Simulation summary

[r2SCAN+rVV10] bare RuAl(110), surface Ru atom (bonded to 6 Al and 4 Ru, and to Ga of the adsorbate; level with the adsorbate-free surface's top heavy atom) beside reacted GaCl3 (split into ClGa (on Ru) and 2 × Cl (on Al and Ru)), coverage 1.00 per nm² (remark: other products may be lower): shortest Ru–Al bond length = 2.53 angstrom, distance from Ru to its farthest bonded Al neighbor = 2.61 angstrom, smallest bond length d(Ru–Ru) = 2.86 angstrom, largest bonded Ru–Ru distance = 3.13 angstrom, Ru–Ga bond length to the adsorbate = 2.38 angstrom